W3MoSe8 (P-6m2); r²SCAN+rVV10; bulk modulus: 52 GPa
Sm2 Te1 Tl1 (R3̄m); r²SCAN+rVV10; bulk modulus: 61 GPa
Br1 S1 Zr1 (Pmmn); r²SCAN+rVV10; bulk modulus: 38 GPa
double perovskite Sr₂InOsO₆; r2SCAN; bulk modulus: 163 GPa
Hf3 Sc1 (P6₃/mmc); r2SCAN; bulk modulus: 95 GPa
B1 N1 Zr4 (R3̄m); r2SCAN; bulk modulus: 118 GPa
Ge2 Te2 Zr5 (Cmce); r2SCAN; bulk modulus: 107 GPa
Ge3 Se2 Te1 (Cm); r²SCAN+rVV10; bulk modulus: 38 GPa
Cl6 Sr2 V1 (P2₁/c); r2SCAN; bulk modulus: 29 GPa
Ge1 Li2 Te3 (Cmc2₁); r²SCAN+rVV10; bulk modulus: 25 GPa
Ge4 Se9 (Pca2₁); r²SCAN+rVV10; bulk modulus: 14 GPa
Ca4 O32 Rh1 V8 Zr3 (I4̄2m); r2SCAN; bulk modulus: 140 GPa
As1 Cu1 (P6₃/mmc); r2SCAN; bulk modulus: 114 GPa
BiCd2VO6 (Cmc21); r2SCAN; bulk modulus: 104 GPa
Ga1 Hg1 In1 Se4 (I4̄); r²SCAN+rVV10; bulk modulus: 36 GPa
Al1 N3 Zr4 (P6₃/mmc); PBEsol; bulk modulus: 192 GPa
F5 Li1 Sn1 (C2/c); r2SCAN; bulk modulus: 20 GPa
La10MgTi7O30 (P3); r²SCAN+rVV10; bulk modulus: 164 GPa
B2 Ca1 Pd8 Y1 (P6/mmm); r2SCAN; bulk modulus: 146 GPa
Bi5 Cs1 Te8 (C2/m); r²SCAN+rVV10; bulk modulus: 26 GPa
V3C2 (Cmcm); r2SCAN; bulk modulus: 288 GPa
Ca2Te3O8 (C2/c); r2SCAN; bulk modulus: 28 GPa
monoclinic GeAs (C2/m); r²SCAN+D4; bulk modulus: 32 GPa
lead nickelate (PbNiO₃) (R3c); r²SCAN+U; bulk modulus: 151 GPa